According to HISS+SOC, MgHg4STe4 (I-4m2) has a computed minimum direct band gap of 0.603 eV.
According to SCAN, tetragonal ScGaAl2N4 (#111) ([001] axis strained uniaxially by -4.5%) has a computed minimum direct band gap of 3.865 eV.
According to HSE06, trigonal HfTi2GeC4 (#156) (with the lattice vectors of HfTi2SiC4) has a computed minimum direct band gap of 1.655 eV.
According to HSE06, monoclinic Ba2CaPbS4 (#10) has a computed minimum direct band gap of 3.132 eV.
According to DSH, monoclinic Au2Al2SSe3 (#5) has a computed minimum direct band gap of 3.511 eV.
At the HSE06 level, trigonal Ti2Sn2PtS10 (#164) shows a computed minimum direct band gap of 1.171 eV and a hole effective mass (harmonic mean over directions) of 2.132 m_e.
At the HLE17 level, rhombohedral Cd5STe4 (#160) shows a computed minimum direct band gap of 1.076 eV.
According to HSE06, cubic Ca6SnO8 (#225) has a computed minimum direct band gap of 4.917 eV.